First-principles data

Ti4AlSiC2 [P-6m2]; r2SCAN; mean atomic volume 13 A^3/atom
KSrMg4 [F-43m]; r2SCAN; ρ(300 K) 24 μΩ·cm
tetragonal ordered Mg₀.₅Cd₀.₂₅Zn₀.₂₅Se [P-4m2]; r²SCAN+D3(BJ); mean high-frequency relative permittivity 5.210; polarization-averaged long-wavelength refractive index 2.283; birefringence n∥ − n⊥ relative to the optic axis -0.019
orthorhombic Al₄GaP₃Se₃ [Pmm2]; r²SCAN+D3(BJ)-ATM (remark: without LO-TO splitting); highest Γ-point phonon frequency 464 1/cm
monoclinic TaTi₂Mo₃Al₂ [C2]; PBEsol; lowest zone-center optical phonon frequency (negative if imaginary) 84.91 1/cm
NbIr2Cu [P4/mmm]; PBEsol; elastic modulus C13 228.8 GPa; elastic modulus C33 409.2 GPa; elastic modulus C44 143.1 GPa; ν_VRH 0.307; polycrystalline P-wave velocity 5.320 km/s; polycrystalline transverse sound velocity 2.808 km/s
rhombohedral LiMgH₃ [R3c], +2.25% shear strain between [11-20] and [1-100]; PBEsol; lowest zone-center optical phonon frequency (negative if imaginary) 198.8 1/cm; mean high-frequency relative permittivity 4.185; polarization-averaged long-wavelength refractive index 2.046
tetragonal Y₃PtZn₂ [P4/mmm]; r²SCAN+D3(BJ)-ATM; near-Fermi-level density of states (DOS, window half-width ≈ 0.2 eV) 0.574 states/eV per atom